First-principles data

Task: estimate the r2SCAN with HSE06 band edges result for a missing oxygen atom in ZnTaO3F (P-1, No. 2) (site 2i at 0.24 0.31 0.5) (remark: further charges may be stable).
Answer: ZPL (h⁺ capture at q = 0) 3.69 eV, lattice relaxation energy for hole capture by the 0 charge state 2.31 eV, PL peak position for radiative hole capture by the 0 charge state 1.38 eV and emission bandwidth at 300 K for hole capture by a center of charge 0 0.85 eV